formula, space group, system, functional, remark, elastic strain energy [meV/atom], "average in-plane normal stress (+ tensile, − compressive) [GPa]"
Ti3SrBa2O9, Pm, +1.6% (001) biaxial strain, rigid-ion Morse (force field), doubtful, 4.295, 3.328